Computed values

Si5B11C5P11 in Pmm2
functional: r2SCAN+rVV10
ΔEf: -0.39 eV/atom

RbLi2Bi2SbSe3S3 in C2/m, no. 12
functional: r2SCAN+rVV10
ΔEf: -0.82 eV/atom

Ir2Si in Fm-3m, no. 225
functional: DFT (r2SCAN)
ΔEf: -0.54 eV/atom

ScNb2AlB4 in P6_3/mmc, no. 194
functional: DFT (r2SCAN)
ΔEf: -0.81 eV/atom

KCu3S2 in P-3m1
functional: DFT (r2SCAN)
ΔEf: -0.60 eV/atom

Zr9N10 in R-3m
functional: DFT (r2SCAN)
ΔEf: -1.78 eV/atom

Ir2ReO6 in P4_2/mnm, no. 136
functional: DFT (r2SCAN)
ΔEf: -1.18 eV/atom

scheelite LuVO4
functional: hybrid DFT (HSE06)
ΔEf: -3.05 eV/atom

Ti3Si2 in P6_3mc, no. 186
functional: DFT (r2SCAN)
ΔEf: -0.78 eV/atom

(NH4)2MgRuF6 in I4/m, no. 87
functional: hybrid DFT (HSE06)
ΔEf: -1.47 eV/atom

MgHf4Nb6Sn4C8 in P2/m
functional: DFT (r2SCAN)
ΔEf: -0.61 eV/atom

anticotunnite Na2S
functional: DFT (r2SCAN)
ΔEf: -1.24 eV/atom
experimental value: Na2S (cubic, Fm-3m): formation enthalpy -372 kJ/mol (298 K)

Ca3MgBi2I2 in Cc, no. 9
functional: DFT (r2SCAN)
ΔEf: -1.20 eV/atom

Ti4Nb2SnB10S2 in P-6m2, no. 187
functional: DFT (r2SCAN)
ΔEf: -0.98 eV/atom

corundum-type Co2O3
functional: DFT (r2SCAN)
ΔEf: -1.32 eV/atom

PtCuSi2 in P21/m
functional: DFT (r2SCAN)
ΔEf: -0.30 eV/atom

Mg3CdO4 in I4/mmm, no. 139
functional: DFT (r2SCAN)
ΔEf: -2.44 eV/atom

MgCdTe2 in P-3m1, no. 164
functional: r2SCAN+rVV10
ΔEf: -0.68 eV/atom

Hf3Os2Pd2 in I4/mmm, no. 139
functional: DFT (r2SCAN)
ΔEf: -0.78 eV/atom

orthorhombic perovskite SrZrO3 in Pnma, no. 62
functional: DFT (r2SCAN)
ΔEf: -3.60 eV/atom
experimental value: formation enthalpy -1767.3 kJ/mol (298 K)

Cs2CaAt2I2 in I4/mmm, no. 139
functional: r2SCAN+rVV10
ΔEf: -1.71 eV/atom

Y2NH3 in Pn-3m, no. 224
functional: DFT (r2SCAN)
ΔEf: -0.97 eV/atom

TaNb2O3 in P4/mmm, no. 123
functional: DFT (r2SCAN)
ΔEf: -2.20 eV/atom

Ta3Ru in P4/nmm
functional: DFT (r2SCAN)
ΔEf: -0.30 eV/atom